Calculated properties

Compound	Symmetry	Method	Shear modulus [GPa]	Young's modulus [GPa]
Zr2Ta2C3	C2/m	r2SCAN meta-GGA	136	341